Calculated properties

formula; space group; functional; remark; E_f [eV atom⁻¹]
Pt2AgCu3; P4/mmm; HSE06 hybrid DFT; -; -0.1
La₂PdAgGe₂; P-6m2, No. 187; MS-B86bl; doubtful: it includes the strain energy of another functional's geometry; -0.8
MgHg4Se4Te; I-4m2; DFT-LDA; -; -0.4
Ca₂OsO₆; P-3, No. 147; DFT (PBEsol); -; -2.0